Calculated properties

| crystal | space group | system | functional | remark | ⁹³Nb quadrupole coupling constant e²Qq/h [MHz] |
|---|---|---|---|---|---|
| monoclinic Ga2O3 | - | niobium-for-gallium substitution (NbGa), charge +1, spin 1/2, on the Ga site with 6 O at a mean 2.00 Å, about Cs symmetry, nucleus: Nb with 6 O at 1.97 to 2.14 Å, part of the defect and with the most spin | PBEsol on HSE06 geometries | not checked against measurements | 45.4 |
| monoclinic HfO2 | P21/c | pair made of a calcium-for-hafnium substitution and a niobium-for-hafnium substitution (CaHf–NbHf), charge 0, spin 1/2, about C1 symmetry, nucleus: Nb with 7 O at 1.86 to 2.32 Å, part of the defect, 3.73 Å from the atom with the most spin | r2SCAN on HSE06 geometries | not checked against measurements; this charge is never the stable one | -71.8 |